compound & space group & method & result & experiment \\
\hline
BaCaMo$_2$O$_8$ & #119 & r²SCAN shifted to the HSE06 gap & n$_{⊥c}$ (λ = 589 nm) 1.88; n (E ∥ c, λ = 589 nm) 1.99 & - \\
CaLaPuO$_6$ & #163 & r²SCAN shifted to the HSE06 gap & n$_{⊥c}$ (λ = 589 nm) 2.29; n (E ∥ c, λ = 589 nm) 2.20 & - \\
Eu(SCN)$_2$ & #15 & r²SCAN shifted to the HSE06 gap & refractive index n for 589 nm light polarised at 36° to the c axis 1.81; refractive index at 589 nm for light polarized at 35° to a 2.13; index of refraction for b-polarized light (589 nm) 2.30 & - \\
Th3N4 & R-3m & r²SCAN shifted to the HSE06 gap & n$_{⊥c}$ (λ = 589 nm) 2.92; n (E ∥ c, λ = 589 nm) 2.82 & - \\
KNH$_2$ & #11 & r²SCAN+rVV10 shifted to the HSE06 gap & index of refraction for b-polarized light (589 nm) 1.58; refractive index at 589 nm normal to the ab plane 1.62; n (E ∥ a, λ = 589 nm) 1.68 & - \\
CsTlGeSeS$_2$ & #12 & r²SCAN+rVV10 shifted to the HSE06 gap & index of refraction for b-polarized light (589 nm) 2.42; refractive index at 589 nm for light polarized at 24° to a 2.49; refractive index n for 589 nm light polarised at 61° to the c axis 2.60 & - \\
ZnSiO$_3$ & #72 & r²SCAN shifted to the HSE06 gap & n (E ∥ a, λ = 589 nm) 1.64; index of refraction for b-polarized light (589 nm) 1.61; n (E ∥ c, λ = 589 nm) 1.68 & ZnSiO3 (amorphous): refractive index 1.65 (at 589 nm) \\
AuSc3O6 & P-1 & r²SCAN shifted to the HSE06 gap & refractive index at 589 nm for light polarized at 34° to a 2.08; refractive index n for 589 nm light polarised at 22° to the c axis 2.32; refractive index n for 589 nm light polarised nearly perpendicular to (010) 2.43 & - \\
LaBiO2Se & P21/m & r²SCAN shifted to the HSE06 gap + spin-orbit coupling & n (E ∥ a, λ = 589 nm) 2.77; index of refraction for b-polarized light (589 nm) 2.78; refractive index at 589 nm normal to the ab plane 2.91 & - \\
NaBaInSe$_3$ & #63 & r²SCAN+rVV10 shifted to the HSE06 gap & n (E ∥ a, λ = 589 nm) 2.72; index of refraction for b-polarized light (589 nm) 2.64; n (E ∥ c, λ = 589 nm) 2.67 & - \\
Rb2LiNp3S8 & P1 & r²SCAN+rVV10 shifted to the HSE06 gap & index of refraction at 28° to the b-axis for a wavelength of 589 nm 2.02; index of refraction at 589 nm almost perpendicular to the ab-plane 2.18; refractive index at 589 nm for light polarized at 3° to a 2.81 & - \\
Li$_2$CuTaSe$_4$ & #111 & r²SCAN+rVV10 shifted to the HSE06 gap & n$_{⊥c}$ (λ = 589 nm) 2.28; n (E ∥ c, λ = 589 nm) 2.48 & - \\
NaAgCl$_2$ & #166 & r²SCAN shifted to the HSE06 gap & n$_{⊥c}$ (λ = 589 nm) 1.82; n (E ∥ c, λ = 589 nm) 1.81 & - \\
MnSO$_4$·4H$_2$O & #14 & r²SCAN+U+rVV10 shifted to the HSE06 gap & refractive index at 589 nm nearly normal to the bc plane 1.54; index of refraction for b-polarized light (589 nm) 1.56; refractive index n for 589 nm light polarised at 5° to the c axis 1.56 & refractive index 1.518 (at 589 nm) \\
LaYO$_2$(CN$_2$) & #156 & r²SCAN shifted to the HSE06 gap & n$_{⊥c}$ (λ = 589 nm) 1.88; n (E ∥ c, λ = 589 nm) 2.23 & - \\
Pb3GeBr8 & R-3m & r²SCAN+rVV10 shifted to the HSE06 gap & n$_{⊥c}$ (λ = 589 nm) 2.39; n (E ∥ c, λ = 589 nm) 2.31 & - \\
Rb2PbCoO4 & I-4 & r²SCAN+U shifted to the HSE06 gap & n$_{⊥c}$ (λ = 589 nm) 2.57; n (E ∥ c, λ = 589 nm) 2.15 & - \\
Cu4TiSe4 & I-42m & r²SCAN shifted to the HSE06 gap & n$_{⊥c}$ (λ = 589 nm) 3.60; n (E ∥ c, λ = 589 nm) 3.69 & - \\
ZnO & #61 & r²SCAN shifted to the HSE06 gap & n (E ∥ a, λ = 589 nm) 1.98; index of refraction for b-polarized light (589 nm) 2.01; n (E ∥ c, λ = 589 nm) 2.03 & ZnO (P63mc): refractive index 2.029 (along c, 298 K); ZnO (wurtzite, P63mc): refractive index 2.02 (single crystal, at 589 nm, in the basal plane, 298 K) \\
Gd$_2$MoO$_6$ & #121 & r²SCAN shifted to the HSE06 gap & n$_{⊥c}$ (λ = 589 nm) 2.06; n (E ∥ c, λ = 589 nm) 2.10 & - \\
K4NiF6 & R-3c & r²SCAN+U shifted to the HSE06 gap & n$_{⊥c}$ (λ = 589 nm) 1.44; n (E ∥ c, λ = 589 nm) 1.45 & - \\
SrAlH$_5$ & #57 & r²SCAN shifted to the HSE06 gap & n (E ∥ a, λ = 589 nm) 2.04; index of refraction for b-polarized light (589 nm) 2.07; n (E ∥ c, λ = 589 nm) 2.09 & - \\
RbC$_6$HO$_4$Cl$_2$·2H$_2$O & #14 & r²SCAN+rVV10 shifted to the HSE06 gap & refractive index n for 589 nm light polarised at 52° to the c axis 1.89; refractive index at 589 nm for light polarized at 26° to a 2.35; index of refraction for b-polarized light (589 nm) 2.81 & - \\
CuBO$_2$ & #122 & r²SCAN shifted to the HSE06 gap & n$_{⊥c}$ (λ = 589 nm) 1.97; n (E ∥ c, λ = 589 nm) 1.99 & - \\
LiGeBr$_3$ & #161 & r²SCAN+rVV10 shifted to the HSE06 gap & n$_{⊥c}$ (λ = 589 nm) 2.21; n (E ∥ c, λ = 589 nm) 2.18 & - \\
Ga$_2$CrSbO$_8$ & #65 & r²SCAN+U shifted to the HSE06 gap & n (E ∥ a, λ = 589 nm) 4.03; index of refraction for b-polarized light (589 nm) 2.84; n (E ∥ c, λ = 589 nm) 3.43 & - \\
C$_{18}$H$_{18}$N$_8$NiO$_2$ & #2 & r²SCAN+rVV10 shifted to the HSE06 gap & refractive index n for 589 nm light polarised at 29° to the c axis 1.70; index of refraction at 20° to the b-axis for a wavelength of 589 nm 1.73; refractive index at 589 nm for light polarized at 44° to a 1.83 & - \\
CsTlRhF$_6$ & #149 & r²SCAN shifted to the HSE06 gap & n$_{⊥c}$ (λ = 589 nm) 0.47; n (E ∥ c, λ = 589 nm) 1.64 & - \\
Ca3Rh2(SeO3)6 & R-3c & r²SCAN shifted to the HSE06 gap & n$_{⊥c}$ (λ = 589 nm) 2.05; n (E ∥ c, λ = 589 nm) 1.94 & - \\
GdHoCu$_2$O$_2$Se$_2$ & #99 & r²SCAN shifted to the HSE06 gap & n$_{⊥c}$ (λ = 589 nm) 2.85; n (E ∥ c, λ = 589 nm) 2.72 & - \\
Li3Sc3USe8 & No. 166 & r²SCAN shifted to the HSE06 gap & n$_{⊥c}$ (λ = 589 nm) 2.21; n (E ∥ c, λ = 589 nm) 2.51 & - \\
KAgHfSe$_2$S & #11 & r²SCAN+rVV10 shifted to the HSE06 gap & refractive index at 589 nm for light polarized at 26° to a 2.67; refractive index n for 589 nm light polarised at 45° to the c axis 2.90; index of refraction for b-polarized light (589 nm) 3.34 & - \\